{"compound": "Ba2CuO2Br", "space_group": "R-3m", "method": "hybrid DFT (HSE06)", "calculated minimum vertical gap between the valence and conduction bands [eV]": 3.82}
{"compound": "SrAlSiH", "space_group": "P3m1", "method": "hybrid DFT (HSE06)", "calculated minimum vertical gap between the valence and conduction bands [eV]": 1.73}